Crystal	Case	Method	Mean Born effective charge of Be [e]	Mean Born effective charge of Zr [e]	Mean Born effective charge of O [e]
P21/c ZrO2 with 3.12% of the cations replaced by Be, charge-balanced by O vacancies at 1.56% site concentration	epitaxially strained to the (111) plane of the polar phase at +2% biaxial strain, in its own lowest-energy orientation, single Zr31BeO63 SQS	r2SCAN+rVV10	2.00	5.28	-2.63